First-principles data

amorphous SiO$_2$ surface bearing 4.1 OH groups per nm², reaction O-H* + Hf(NMe2)4 → O-Hf(NMe2)3* + HNMe2 (Hf(NMe2)4 = tetrakis(dimethylamido)hafnium) at a full inhibitor layer of dichlorodimethylsilane (bound by SiMe2Cl2 + H* → SiC2H6Cl* + HCl; 2.8 per nm²), 1.45 nm² cell by r²SCAN+rVV10 (remark: not checked against measurements; from a constrained structure, not a true saddle; one patch of a glass that a learned potential made; the slab has a lower form) → saddle-point energy relative to the isolated reactants -0.55 eV, reaction barrier from the adsorbed state 0.12 eV
amorphous Si$_3$N$_4$ with surface densities of 4.3 NH$_2$ and 4.3 NH per nm², reaction N-H* + Ru(tmm)(CO)3 → N-Ru(CO)3(tmm·H)* (Ru(tmm)(CO)3 = tricarbonyl(trimethylenemethane)ruthenium) at a full inhibitor layer of benzenethiol (bound by PhSH + NH2* → C6H5S* + NH3; 3.4 per nm²), 1.16 nm² cell by HSE06-D3(BJ)//r²SCAN+rVV10 (remark: not checked against measurements; from a constrained structure, not a true saddle; its edge-sharing tetrahedra may be unusually reactive; one patch of a glass that a learned potential made; the slab has a lower form) → saddle-point energy relative to the isolated reactants 3.70 eV, reaction barrier from the adsorbed state 4.21 eV, shift of the transition-state energy by the inhibitor, inhibited less uninhibited surface, each at its best site 3.35 eV
clean (110) facet of Mo, reaction Mo(CO)6 → Mo(CO)5* + CO* at a full inhibitor layer of benzenethiol (bound by PhSH → C6H5* + S* + ½ H2; 2.0 per nm²), 1.54 nm² cell by rev-vdW-DF2//r²SCAN+rVV10 (remark: not checked against measurements) → saddle-point energy relative to the isolated reactants 0.23 eV, reaction barrier from the adsorbed state 0.64 eV, shift of the transition-state energy by the inhibitor, inhibited less uninhibited surface, each at its best site 4.85 eV, energy change of reaction from isolated reactants to adsorbed products -1.07 eV
clean (0001) facet of Ru, reaction [C2H3O2]* + HfCpCl3 → Cl* + [C2H3O2]Hf(C5H5)Cl2* (HfCpCl3 = trichloro(cyclopentadienyl)hafnium) at a full inhibitor layer of acetic acid (bound by AcOH → C2H3O2* + ½ H2; 7.6 per nm²), less one molecule per cell,, 1.57 nm² cell by rev-vdW-DF2//r²SCAN+rVV10 (remark: not checked against measurements) → saddle-point energy relative to the isolated reactants 0.66 eV, reaction barrier from the adsorbed state 0.99 eV, energy change of reaction from isolated reactants to adsorbed products -0.95 eV